Computed values

formula  case  theory  remark  result
the third intermediate in the aqueous cleavage of the Si-O bond of SiF3-OSi(OH)2F (a cluster model of SiO2) by HF with H3O⁺  3 further explicit waters, etchant at 1 mol/L, its parts already together, associative path; at this point: adduct  ωB97M-V/SMD//B3LYP-D4  -  Si-O Wiberg bond order (bond to the leaving group) 0.34; intrinsic atomic orbital charge on the central Si 2.02 e; intrinsic atomic orbital charge on the leaving O -0.84 e
isolated Br⁰–Sn⁰ atom pair  energetically most favorable electronic state identified  scalar-relativistic r²SCAN  -  highest occupied orbital energy (0.7 Å apart) -2.68 eV; highest occupied orbital energy (0.8 Å apart) -2.50 eV; highest occupied orbital energy (0.9 Å apart) -2.44 eV; highest occupied orbital energy (1 Å apart) -2.51 eV; highest occupied orbital energy (1.1 Å apart) -2.61 eV; highest occupied orbital energy (1.2 Å apart) -2.70 eV
reaction Si2H6* → 2 SiH3* on Si-terminated tetragonal MoSi2(112) precovered with 7.3 O per nm²  slab area 1.24 × 10⁻¹⁴ cm² per cell  harmonic transition-state theory on rev-vdW-DF2  this method missed its lab check on clean surfaces' barriers; the surface itself rearranges; the layer rearranges into a lower form than its reference; the layer has a lower arrangement that the search missed; counts from the reactant's rearranged layer; may include a further rebuilding of the surface; DFT didn't follow the whole path  log10 of the forward rate constant in s⁻¹ (200 °C) 6.8; log10 of the forward rate constant in s⁻¹ (300 °C) 7.7; log10 of the forward rate constant in s⁻¹ (400 °C) 8.3; log10 of the backward rate constant in s⁻¹ (300 °C, per site at unit coverages) -6.7
chlorine-passivated Si0.5Ge0.5(100)-2×1 surface with a single Cl bonded to every dimer atom  etch step (*Ge)SiCl3 → *GeCl + SiCl2(g) (SiCl2 leaving; once the site has reacted with 2 Cl2), at the Si that starts bonded to Cl at 2.07, Cl at 2.07, Cl at 2.08, Cl at 2.69 and Ge at 2.55 Å, whose 2.07 Å bond breaks, whose 2.55 Å bond breaks, 1.22 nm² cell  r²SCAN+rVV10  not checked against measurements; includes the strain of a crowded layer; may include the relief of strain in an etched pit; one random arrangement of the alloy; other bonds change too  reaction energy (to the adsorbed products, before desorption) 0.95 eV